First-principles data

compound; symmetry; system; method; remark; core-level Zr 3d binding-energy shift (relative to the perfect crystal) [eV]
monoclinic ZrO2; P21/c; Mg on Zr's site, charge -2, atom: Zr with 7 O at 1.98 to 2.33 Å, 3.8 Å from the defect; PBEsol ΔSCF on r2SCAN geometries; such values missed their lab check, which had only other elements; -0.48